orthorhombic V2NbO6 (Amm2, #38) was studied in r2SCAN+U, where its gain of a spin spiral over the lowest collinear order equals 0.0 meV per magnetic atom, its twist of the spin spiral equals 0 ° per nm, its angle from collinear of the spiral's nearest spins that turn equals 0.00 ° and its share of a twist's cost that competing couplings take away equals 0.00 %.